First-principles data

With PBE+D3(BJ), we obtain for 1T-PtSe2 (P-3m1) (under +1.5% of biaxial strain in the (0001) plane) (remark: doubtful: the average over energy may be far from the value at the Fermi level itself, and can even change the other way) a N(E) within ~0.4 eV of EF of 0.267 states/eV per atom. Calculations on P incorporated on the C sublattice (P_C) in Nb2WCN2 (P3m1, No. 156) (substituted fraction x = 1/4) with GGA-PBE yield a N(E) within ~0.4 eV of EF of 0.154 states/eV per atom.